ordered Ba₀.₅Sr₀.₅O₂ in C2/m, under 16 GPa / TASK / lowest photon energy hν with α ≥ 10 μm⁻¹: 8.127 eV / reflectance at 589 nm: 8.475 % / n at 589 nm: 1.821 / k at 589 nm: 0.000 / n at 193 nm: 2.027 / k at 193 nm: 0.017
Ag₂HgSnS₂Se₂ in Fmm2 / B3PW91 / lowest photon energy hν with α ≥ 10 μm⁻¹: 2.152 eV / reflectance at 589 nm: 24.88 % / n at 589 nm: 2.916 / n at 193 nm: 2.145 / k at 193 nm: 1.215
MgB2GeO6 in R-3 / DD-PBE0 / lowest photon energy hν with α ≥ 10 μm⁻¹: 9.000 eV / reflectance at 589 nm: 6.185 % / n at 589 nm: 1.662 / k at 589 nm: 0.000 / n at 193 nm: 1.783 / k at 193 nm: 0.000
CaSbO₃ in R3̄, +1.5% shear, axes [112̄0] and [0001] / PBEsol / lowest photon energy hν with α ≥ 10 μm⁻¹: 2.024 eV / reflectance at 589 nm: 30.88 % / n at 589 nm: 3.324 / k at 589 nm: 0.734 / n at 193 nm: 2.083 / k at 193 nm: 1.088